Simulation summary

Crystal	Case	Functional	Remark	Relative IS energy (reference: neutral dangling bond alone + H₂ gas + hole at Ev of GaAs) [eV]	ΔE of the transition state vs. lone neutral DB, free H₂ and one hole at E_VBM(GaAs) [eV]	Energy of the final configuration relative to an isolated uncharged dangling bond, H₂ in vacuum and a hole at the valence-band maximum of GaAs [eV]
gallium dangling bond back-bonded to three arsenic atoms near the interface of HfO₂ with the (110) surface of GaAs	1.0 Å into the GaAs from interface 1, the upper (110) face of GaAs against HfO2, total charge +1, reaction: Ga-H + H in a bond of the channel → bare Ga + H2	r²SCAN	one path at one site in one model; the bonds that change differ from those named; not checked against measurements	-0.45	0.04	-0.66